transition-state theory on r2SCAN+rVV10 gives the reaction [C5H4N]* + Ru(tmm)(CO)3 → [C5H4N]Ru(tmm)(CO)2* + CO (Ru(tmm)(CO)3 = tricarbonyl(trimethylenemethane)ruthenium) at a full inhibitor layer of pyridine (bound by pyridine → C5H4N* + H*; 3.8 per nm²), less one molecule per cell, on bare C54-TiSi2(001) (1.57 nm² cell, gas at 10 Pa) (remark: not checked against measurements; a structure isn't fully relaxed; an upper limit; from a constrained structure, not a true saddle; the final products' energy is unknown; the slab has a lower form; the true top may be higher; with estimated vibrations) a log10 of the net rate per site in s⁻¹, ignoring competing reactions (150 °C) of -25.9, a log10 of the net rate per site in s⁻¹, ignoring competing reactions (250 °C) of -21.4 and a log10 of the net rate per site in s⁻¹, ignoring competing reactions (350 °C) of -18.3.